At the r2SCAN meta-GGA level, the (110) surface of Zr4BN [Cmmm] shows a surface energy per unit area of 1.85 J/m^2.
At the r2SCAN meta-GGA level, BaAu3Ga4(111) [No. 123] shows a surface energy per unit area of 0.72 J/m^2.
According to r2SCAN meta-GGA, Zr2Re3Os(11-23) [No. 148] has a surface energy per unit area of 2.97 J/m^2.
According to r2SCAN meta-GGA, the (211) surface of B2 ScRh [Pm-3m] has a surface energy per unit area of 1.97 J/m^2.
At the r2SCAN meta-GGA level, the (10-10) surface of LaTiGe3 [P63/mmc] shows a surface energy per unit area of 1.15 J/m^2.
At the DFT (PBEsol) level, Ta2Ir2AlSb(213) [No. 122] (remark: may be polar) shows a surface energy per unit area of 2.37 J/m^2.
At the r2SCAN meta-GGA level, the (101) surface of LiTiTa3N5 [C2] shows a surface energy per unit area of 2.27 J/m^2.
According to r2SCAN meta-GGA, PbMg8Hf7F48(110) [No. 225] has a surface energy per unit area of 1.11 J/m^2.
At the r2SCAN meta-GGA level, PrPtGa2(112) [No. 63] shows a surface energy per unit area of 1.16 J/m^2.
At the r2SCAN meta-GGA level, the (0001) surface of Cu2SiSe3 [P31] (remark: may be polar) shows a surface energy per unit area of 0.47 J/m^2.
According to r2SCAN meta-GGA, MgWRuOs(111) [No. 216] has a surface energy per unit area of 3.02 J/m^2.
At the r2SCAN meta-GGA level, a (110) slab of samarium dioxycarbonate (Sm2O2(CO3)) [No. 63] shows a surface energy per unit area of 0.91 J/m^2.
According to r2SCAN meta-GGA, HoWO4Cl(001) [No. 12] (another cut) has a surface energy per unit area of 0.45 J/m^2.
At the r2SCAN meta-GGA level, the (103) surface of LaRuPtSi2 [P4/nmm] shows a surface energy per unit area of 1.52 J/m^2.
At the r2SCAN meta-GGA level, a (101) slab of rubidium perrhenate (RbReO4) [No. 60] shows a surface energy per unit area of 0.16 J/m^2.
According to r2SCAN meta-GGA, ordered NiGe0.125Si0.875(010) [No. 2] (no spin) has a surface energy per unit area of 1.83 J/m^2.
At the r2SCAN meta-GGA level, KNdTe2(10-14) [No. 166] shows a surface energy per unit area of 0.30 J/m^2.
At the r2SCAN+rVV10 level, the (210) surface of SnN2 [Pa-3] shows a surface energy per unit area of 2.08 J/m^2.
According to r2SCAN meta-GGA, TiTa2N2(01-15) [No. 166] has a surface energy per unit area of 1.90 J/m^2.
At the r2SCAN meta-GGA level, FeRuAl4(111) [No. 22] shows a surface energy per unit area of 1.93 J/m^2.
According to r2SCAN meta-GGA, LuTa3ReOs3(11-20) [No. 166] has a surface energy per unit area of 2.56 J/m^2.
According to r2SCAN meta-GGA, Zn2Mo3O8(10-13) [No. 186] (remark: may be polar) has a surface energy per unit area of 1.34 J/m^2.
According to r2SCAN+rVV10, a (102) slab of titanium trisulfide (TiS3) [No. 11] has a surface energy per unit area of 0.31 J/m^2.
At the r2SCAN meta-GGA level, BiMg2VO6(201) [No. 63] shows a surface energy per unit area of 0.92 J/m^2.
According to r2SCAN meta-GGA, the (110) surface of ZrNi4Si2 [P42/mnm] (no spin) has a surface energy per unit area of 2.38 J/m^2.
According to r2SCAN meta-GGA, CaLaSi2(001) [No. 59] (another cut) has a surface energy per unit area of 0.70 J/m^2.
At the r2SCAN meta-GGA level, the (001) surface of CsLuScThTe2 [P4mm] (another cut) shows a surface energy per unit area of 0.48 J/m^2.
At the r2SCAN meta-GGA level, CoNi(0001) [No. 166] shows a surface energy per unit area of 2.00 J/m^2.
According to r2SCAN meta-GGA, the (111) surface of ErOF [P21/c] has a surface energy per unit area of 0.99 J/m^2.
At the r2SCAN meta-GGA level, Mn8Co13Sb8(112) [No. 119] shows a surface energy per unit area of 1.47 J/m^2.
At the r2SCAN meta-GGA level, monoclinic indium germanate(111) shows a surface energy per unit area of 1.06 J/m^2.
According to r2SCAN meta-GGA, Sc2ZrRe3Os2(13-41) [No. 166] has a surface energy per unit area of 2.72 J/m^2.